First-principles data

Q: What does r2SCAN give for Ba$_{2}$Sr$_{2}$Ni$_{3}$O$_{9}$ [C2, monoclinic]?
A: The mass density is 5.99 g cm⁻³, the energy above the lowest-energy combination of other phases is 45 meV per atom and the energy of cohesion is 5.03 eV atom⁻¹.